crystal; space group; functional; result
Sr₂IrGe; Amm2; r2SCAN; "bare plasma frequency ωpl 3.48 eV; RMS Fermi velocity 5.28 ×10⁵ m/s; ρλ 22.7 ×10⁻¹⁶ Ω m²; plasma frequency along the direction where it is lowest 1.69 eV; Drude plasma energy (maximum over directions) 5.51 eV; best-axis ρλ 9.66 ×10⁻¹⁶ Ω m²"
Pd₄SnSb₁₂; Im3̄; r²SCAN+rVV10; "bare plasma frequency ωpl 3.78 eV; RMS Fermi velocity 5.46 ×10⁵ m/s; ρλ 19.9 ×10⁻¹⁶ Ω m²"
MnNi9Sn2; P4/mmm; r2SCAN; "bare plasma frequency ωpl 3.28 eV; RMS Fermi velocity 2.77 ×10⁵ m/s; ρλ 16.6 ×10⁻¹⁶ Ω m²; plasma frequency along the direction where it is lowest 3.06 eV; Drude plasma energy (maximum over directions) 3.39 eV; best-axis ρλ 15.7 ×10⁻¹⁶ Ω m²"
Ti₆NiRh; I4/mmm; r2SCAN; "bare plasma frequency ωpl 3.29 eV; RMS Fermi velocity 2.43 ×10⁵ m/s; ρλ 12.0 ×10⁻¹⁶ Ω m²; plasma frequency along the direction where it is lowest 2.81 eV; Drude plasma energy (maximum over directions) 3.50 eV; best-axis ρλ 10.8 ×10⁻¹⁶ Ω m²"